Computed values

When an oxygen interstitial defect complexed with the vacancy (O$_{i}$–V$_{Si}$) in Si-I (charge -1, spin 1/2, about C2v symmetry, nucleus: Si with 4 Si at 2.35 to 2.36 Å, 3.94 Å from the atom with the most spin, mean of 4 alike) is calculated with r²SCAN on HSE06 geometries (remark: the isotropic part lacks core polarization), the isotropic part of the ²⁹Si hyperfine tensor is -16.7 MHz and the ²⁹Si anisotropic HFCC A$_{aniso}$ (A∥ = A$_{iso}$ + 2A_aniso) is -2.10 MHz.